Computed values

near-interface N dangling bond with three Ga back bonds for SiO₂ on polar-oriented GaN, SiO₂/GaN interface 2, nitrogen-polar (0001̄) orientation of the GaN, 1.0 Å into the GaN
functional: r2SCAN
remark: one site in one model; the same calculation in HSE06 failed its lab check on Si and SiC
Et − Ev (0/-1), GaN: 1.17 eV

a Ga vacancy near the interface of Al2O3 on GaN(0001), 6.1 Å into the GaN from interface 1, the Ga face, (0001), of GaN against Al2O3, at a site bonded to 4 N
functional: HISS
remark: one site in one model; the defect moves or rebonds away from this site; the same calculation in HSE06 missed its lab check
Et − Ev (+4/+3), GaN: 0.31 eV
Et − Ev (+3/0), GaN: 1.07 eV

N vacancy near the interface of Si₃N₄ on polar GaN surfaces, 3.9-Å depth in GaN relative to interface 1, (0001) (Ga-polar) GaN face adjoining Si₃N₄, bonded to 4 Ga atoms
functional: HSE06
remark: one site in one model; a metastable level; this method missed its lab check
Et − Ev (+3/+2), GaN: 0.51 eV
Ec − E(+3/+2), GaN: 2.70 eV
(+3/+2) charge transition level above the VBM of amorphous Si₃N₄: -0.04 eV
EC − Et (+3/+2, a-Si₃N₄): 4.49 eV
Et − Ev (+2/+1), GaN: 0.42 eV
Ec − E(+2/+1), GaN: 2.79 eV

vacant N site close to the coherent, pseudomorphic Al₀.₂₅Ga₀.₇₅N/GaN(0001) interface, 6.1 Å into Al₀.₂₅Ga₀.₇₅N from interface 1, the Ga-polarity (0001) surface of GaN adjoining Al₀.₂₅Ga₀.₇₅N, 1 Al + 3 Ga first neighbours
functional: HSE06
remark: one site in one model; this method missed its lab check
Et − Ev (+3/+1), GaN: 0.50 eV
Ec − E(+3/+1), GaN: 2.71 eV
Et − Ev (+3/+1), Al₀.₂₅Ga₀.₇₅N: 0.66 eV
Ec − E(+3/+1), Al₀.₂₅Ga₀.₇₅N: 3.06 eV
Et − Ev (+1/0), GaN: 3.15 eV
Ec − E(+1/0), GaN: 0.06 eV